DFT results

PBEsol gives the band of the torsion of OH bonded to Si (one mode per cell) at the reacting site before the step Zn-O-H* + HfCl4 → Zn-O-HfCl3* + HCl (earlier: ZnMe2 binds at O-H and loses Me as CH4, then H2O replaces the grafted group's Me with OH, releasing CH4) on α-cristobalite SiO2(101) with a single-silanol density of 4.9 nm⁻² (1.6 nm² cell) (remark: not checked against measurements) an IIR per cell (E ⊥ surface) of 33 km/mol.